Crystal & Space group & Case & Theory & Remark & Surface energy σ [J m-2] \\
\hline
CrLiGe$_{2}$O$_{6}$ (001) surface & C2/c & 5.1 Å slab & LDA+U & doubtful: it includes the strain energy of another functional's geometry & 1.59 \\
CoHfSi$_{3}$ (100) surface & Cmmm & 5.7 Å slab & SevenNet-l3i5 (machine-learned potential) & - & 1.64 \\
FeHfGe (001) surface & P4/nmm & 18.7 Å slab & DFT (r2SCAN) & - & 1.12 \\
Mo$_{5}$W$_{4}$Nb (101) surface & P4/mmm & 9.3 Å slab & DFT (LDA) & doubtful: it includes the strain energy of another functional's geometry & 3.83 \\
TaSi2C3 & Cmc21 & (110) surface, 9.8 Å film & DFT (r2SCAN) & - & 2.52 \\
W2MoCo3 & Pmm2 & (110) surface, 6.4 Å film & DFT (LDA) & doubtful: it includes the strain energy of another functional's geometry & 2.98 \\
AgCu3Au4Sn4 & C2/m & (010) surface, 13.1 Å film & r2SCAN+D3(BJ)-ATM & - & 0.96 \\
Hg$_{3}$Sr (0001) surface & P6$_{3}$/mmc & 10.2 Å slab & DFT-PBEsol & - & 0.55 \\
ZnRh$_{5}$ (101) surface & P4/mmm & 10.5 Å slab & DFT (LDA) & doubtful: it includes the strain energy of another functional's geometry & 2.78 \\
Cu$_{2}$Ac$_{2}$O$_{5}$ (110) surface & C2/m & 7.8 Å slab & HISS & doubtful: it includes the strain energy of another functional's geometry & 0.65 \\
Al$_{5}$PAsSb$_{3}$ (11-20) surface & R3m & 4.2 Å slab & DFT (LDA) & doubtful: it includes the strain energy of another functional's geometry & 0.64 \\
Pd$_{3}$CoFe$_{2}$ (110) surface & P4/mmm & 7.5 Å slab & DFT (r2SCAN) & - & 1.89 \\
CsMnBr3 & P63/mmc & (10-10) surface, 13.1 Å film & hybrid DFT (HSE06) & not the ground state & 0.08 \\
Ga$_{4}$Cu$_{2}$YCa (010) surface & Amm2 & 10.6 Å slab & hybrid DFT (HSE06) & doubtful: it includes the strain energy of another functional's geometry & 1.21 \\
Pd$_{2}$Nb (110) surface & I4/mmm & 9.4 Å slab & hybrid DFT (HSE06) & doubtful: it includes the strain energy of another functional's geometry & 1.92 \\
GaTi (001) surface & I4$_{1}$/amd & 19.2 Å slab & CHGNet 0.3.0 (machine-learned potential) & - & 1.13 \\
IrRuBaGe$_{2}$ (100) surface & I-4m2 & 17.1 Å slab & DFT-PBEsol & - & 1.55 \\
potassium silver trifluoride (KAgF$_{3}$) & Pnma & (001) surface plane, 12.0 Å slab & hybrid DFT (HSE06) & doubtful: it includes the strain energy of another functional's geometry & 0.09 \\
Pd3CuIn2 & P4/mmm & (110) surface, 4.6 Å film & DFT-PBEsol & - & 1.07 \\
CaPd2Sn & P63/mmc & (10-10) surface, 11.8 Å film & DFT-PBEsol & - & 1.28 \\
Zr2PtGe & P21/m & (100) surface, 10.2 Å film & DFT-PBEsol & - & 1.80 \\
Pb$_{3}$S$_{2}$Se (100) surface & Immm & 4.2 Å slab & LAK & doubtful: it includes the strain energy of another functional's geometry & 0.21 \\
WRh$_{2}$O$_{6}$ (001) surface & P4$_{2}$/mnm & 13.5 Å slab & r2SCAN+SOC & - & 1.65 \\
Pd$_{6}$Sb$_{2}$P (10-10) surface & P-62m & 18.0 Å slab & optB88-vdW & doubtful: it includes the strain energy of another functional's geometry & 0.73 \\
Al$_{2}$CuSe$_{3}$I (010) surface & Cm & 5.8 Å slab & DFT (r2SCAN) & - & 0.54 \\
Co$_{2}$CaAs$_{2}$ (100) surface & P4/nmm & 8.1 Å slab & DFT-PBEsol & - & 1.10 \\
SnLa$_{3}$Sb$_{2}$ (100) surface & Immm & 9.0 Å slab & DFT-PBEsol & - & 0.97 \\
dilithium hexafluorozirconate (Li$_{2}$ZrF$_{6}$) & P-31m & (11-20) surface plane, 10.0 Å slab & vdW-DF2 & doubtful: it includes the strain energy of another functional's geometry & 0.92 \\
Mg$_{2}$Ba$_{3}$As$_{4}$ (010) surface & C2/m & 6.8 Å slab & hybrid DFT (HSE06) & doubtful: it includes the strain energy of another functional's geometry & 0.77 \\
Mg8Au3Bi2 & Cmmm & (010) surface, 14.6 Å film & DFT-PBEsol & - & 0.62 \\
CaHOAt (010) surface & C2/m & 8.3 Å slab & PET-MAD-S 1.6 (machine-learned potential) & - & 0.35 \\
Sc3MnC3 & Cmcm & (001) surface, 11.7 Å film & BEEF-vdW & doubtful: it includes the strain energy of another functional's geometry & 1.38 \\